We ran GW (G₀W₀@r2SCAN) on Ca2YSbO6 [Fm-3m] and found that its calculated band gap is 5.3 eV.
We ran LDA on C3I3Sb3 [R-3c, No. 167] (at 3 GPa) and found that its calculated band gap is 0.7 eV.